DFT results

We ran MACE-MPA-0 (machine-learned potential) on Sr2BiTaO6 (P4/mmm, No. 123) and found that its lowest optical-branch frequency at the BZ center (negative for an imaginary mode) is -214.6 cm^-1.